Simulation summary

adsorbed TaCl$_{5}$ on Si-terminated TaSi$_{2}$(10$\bar{1}$2) carrying 6.5 pre-adsorbed I per nm², 1.53 nm² cell
functional: rev-vdW-DF2
remark: the surface itself rearranges; an adsorbed state may be short-lived; the search may have missed a lower arrangement of the layer
longest Ta-Cl bond length within the adsorbate: 2.34 Å